compound & space group & case & functional & remark & magnetic moment [μB/atom] \\
\hline
Rb$_{3}$NiO$_{2}$ & P4$_{2}$/mnm & uniaxially strained by +1.5% along [110] & HSE & - & 0.2 \\
NbNiPt & Pma2 & - & HSE & - & 0.4 \\
NbRuCo$_{4}$ & F$\bar{4}$3m & (111) biaxial strain, ε$_{∥}$ = +1.5%, ε$_{⊥}$ = 0 & rSCAN & - & 1.2 \\
Pd$_{6}$NiBi & P4/mmm & uniaxially strained by +1% along [001] & MS-B86bl & - & 0.2 \\
Cr2HgN & Pmmn & on the lattice of Cr2AuN & GGA-PBEsol & doubtful & 0.0 \\
Yb$_{2}$Eu$_{2}$Bi$_{2}$O & I4/mmm & under biaxial strain of +4.5% in the (001) plane & rMS-RPBEl & 4f moments left out & 2.0 \\
Na$_{2}$AuCoO$_{4}$ & Pm & - & PBEsol+SOC & - & 0.0 \\
Co$_{2}$LiSi & Fm$\bar{3}$m & constrained to the Co$_{2}$FeSi lattice & vdW-DF & - & 0.0 \\
HfMnIr2Co2Al2 & P-4m2 & - & r²SCAN & - & 0.6 \\
CsK2MnS4 & I-42m & - & WC & - & 0.2 \\
PbFe$_{4}$As$_{10}$O$_{22}$ & P$\bar{1}$ & under biaxial strain of +1% in the (001) plane & rVV10 & not the ground state & 0.5 \\
BaCuSnF6 & C2 & - & MGGAC & - & 0.1 \\